Formula  Space group  Case  Method  Result
GaNSr  P4/nmm  -  HSE  softest optical mode frequency at q = 0 (negative if unstable) 59.89 cm^-1
AlGa4P4Sb  Imm2  -  GFN1-xTB (tight binding)  softest optical mode frequency at q = 0 (negative if unstable) 38.78 cm^-1
Ti2AuC  R3m  -  HSE  softest optical mode frequency at q = 0 (negative if unstable) -79.63 cm^-1
FeSi-type RuSi  -  -  GGA-PBEsol  softest optical mode frequency at q = 0 (negative if unstable) 163.9 cm^-1
ordered Mo0.25W0.75  Immm  in the TaW3 lattice  EAM (force field)  softest optical mode frequency at q = 0 (negative if unstable) 131.1 cm^-1
CdMgSe3Zn  P1  -  r²SCAN  softest optical mode frequency at q = 0 (negative if unstable) 43.75 cm^-1; orientationally averaged electronic relative permittivity εr,∞ 5.571; n∞ (orientational average) 2.360
omega-Fe  -  -  r²SCAN  softest optical mode frequency at q = 0 (negative if unstable) -128.2 cm^-1
GeN2Na2  I4/mmm  biaxially strained by +1.5% in the (100) plane  CHGNet 0.3.0 (machine-learned potential)  softest optical mode frequency at q = 0 (negative if unstable) -186.2 cm^-1